Ag2S (Cmcm), (010)-oriented surface by the study of adsorption in HSE06 (starting from r2SCAN's structures) => ΔE_ads(CO) at the HSE06 level -0.11 eV
HgNa2SiTe4 (C2), (110)-oriented surface by r2SCAN+rVV10 => surface formation energy 0.23 J/m²